DFT results

BEEF-vdW predicts that a (110) slab of RhCo$_{2}$Al$_{3}$ [P4/mmm] (film 8.2 angstroms in thickness) has a magnetization M of 0.1 μ_B/atom.

HSE06 hybrid DFT predicts that a (0001)-oriented film of RuIr$_{2}$Co$_{2}$ (approximately 10 Å thick, indexed in the ordered unit cell, with Cu on the outermost Ir sites) has a magnetization M of 1.0 μ_B/atom.

DFT (PBEsol) gives RhCo$_{3}$Ag$_{2}$ [P1] a magnetization M of 1.0 μ_B/atom.

DFT (PBEsol) gives a (010) slab of TaCo$_{6}$Al$_{5}$ [Cmmm] (film 6.1 angstroms in thickness) a magnetization M of 0.0 μ_B/atom.

rVV10 gives Cr$_{2}$Se$_{2}$ClI [Pmm2] a magnetization M of 1.0 μ_B/atom.

DFT-LDA gives a (100) film of Sr2RhCuO6 (about 10 Å thick) a magnetization M of 0.2 μ_B/atom.

OFR2 predicts that CrRu$_{3}$Al$_{2}$ [Cmmm] has a magnetization M of 0.2 μ_B/atom.

SOGGA predicts that Ti$_{6}$Co$_{5}$Ir [Immm] has a magnetization M of 0.4 μ_B/atom.

DFT (PBEsol) predicts that a (110) slab of ZrFeRhGa [F$\bar{4}$3m] (film 4.3 angstroms in thickness) has a magnetization M of 0.3 μ_B/atom.

DFT (PBEsol) predicts that a (11$\bar{2}$0) slab of Co$_{2}$PdNi$_{5}$ [R3m] (film 3.8 angstroms in thickness) has a magnetization M of 1.0 μ_B/atom.

HISS predicts that a (100)-oriented surface of WMnAl<sub>2</sub>O<sub>8</sub> [Cmmm] (9.3 Å thick layer) has a magnetization M of 0.2 μ_B/atom.

DFT (PBEsol) predicts that the (11-20) surface of Fe7Co [P-6m2] (6.1 Å film) (remark: doubtful) has a magnetization M of 1.0 μ_B/atom.

r2SCAN meta-GGA predicts that a (100) slab of Nb$_{8}$Co [I4/mmm] (film 4.8 angstroms in thickness) has a magnetization M of 0.3 μ_B/atom.

r2SCAN+rVV10 gives a (010) slab of YScMn$_{2}$CSi$_{2}$ [Cm] (film 9.2 angstroms in thickness) a magnetization M of 0.7 μ_B/atom.

BLYP gives a (010) slab of Fe$_{5}$PtPdNi$_{3}$ [Amm2] (film 5.4 angstroms in thickness) a magnetization M of 1.7 μ_B/atom.

r2SCAN meta-GGA predicts that a (110)-oriented film of Hf$_{2}$MnRh (~9 Å thick) has a magnetization M of 0.4 μ_B/atom.

OFR2 predicts that PuPt$_{2}$Si$_{2}$ [P4/nmm] (remark: not the ground state) has a magnetization M of 1.0 μ_B/atom.

r2SCAN+SOC predicts that Tb2BiO2 [I4/mmm] has a magnetization M of 2.4 μ_B/atom.

DFT (PBEsol) gives a (0001) slab of RhCo$_{3}$ [P6$_{3}$/mmc] (film 4.1 angstroms in thickness) a magnetization M of 1.6 μ_B/atom.

r2SCAN+rVV10 gives a (10$\bar{1}$0) slab of CuPtF$_{6}$ [R$\bar{3}$] (film 7.2 angstroms in thickness) a magnetization M of 0.2 μ_B/atom.

DFT (PBEsol) predicts that Ru$_{4}$FeGa$_{5}$ [P4/mmm] has a magnetization M of 0.1 μ_B/atom.

DFT-LDA predicts that a (110) slab of FeCoSb$_{4}$ [P2/m] (film 8.4 angstroms in thickness) (remark: doubtful) has a magnetization M of 0.1 μ_B/atom.

SOGGA11 gives Pd$_{4}$Co$_{3}$CuO$_{8}$ [R$\bar{3}$m] a magnetization M of 0.1 μ_B/atom.

DFT (PBEsol) gives the (100) surface of FePt8 [I4/mmm] (8.3 Å film) a magnetization M of 0.5 μ_B/atom.